bare, distorted (100) surface of cubic TaN, surface Ta atom (bonded to H and 5 N, and to B of the adsorbate; 0.6 Å below the adsorbate-free surface's top heavy atom; one of 2 alike) beside reacted B2H6 (rearranged), adsorbate coverage of 0.65 per nm²; RPBE ΔSCF on r2SCAN+rVV10 geometries (remark: its lab check passed, but had no case like this; the thin slab distorts; the surface is metastable, as it has a lower form; the slab is probably too thin, so it may be 0.4 eV off; its calibration, in a metal, may not carry over; other products may be lower); tantalum 4f7/2 electron binding energy below the Fermi level after calibration against a single experimental peak: 23.64 eV